First-principles data

Q: What does DFT-HSE06 give for the vacancy-Ga pair (V_N–Ga_Al) in AlN (charge -2, spin 1/2, about Cs symmetry, nucleus: N with 3 Al at 1.85 to 1.86 Å and 1 Ga at 2.06 Å, 4.3 Å from the atom with the most spin, mean of 2 alike)?
A: The isotropic ¹⁴N hyperfine coupling a is 7.17 MHz, the axial ¹⁴N hyperfine coupling b (A∥ = a + 2b) is 0.84 MHz, the quadrupole coupling eQVzz/h of ¹⁴N is 0.72 MHz, the field-gradient asymmetry η is 0.12, the net spin on the atom (in its Voronoi cell) is 0.018 electrons and the net s spin on the atom (in its PAW sphere) is 0.003 electrons.

Task: estimate the DFT-HSE06 result for interstitial Au (Auᵢ) in GaN (charge +2, spin 1/2, about Cs symmetry, nucleus: N with 4 Ga at 1.92 to 1.95 Å, 2.91 Å from the atom with the most spin, mean of 2 alike).
Answer: isotropic ¹⁴N hyperfine coupling a 3.82 MHz, axial ¹⁴N hyperfine coupling b (A∥ = a + 2b) 1.79 MHz, net spin on the atom (in its Voronoi cell) 0.031 electrons, net s spin on the atom (in its PAW sphere) 0.002 electrons and net p spin on the atom (in its PAW sphere) 0.022 electrons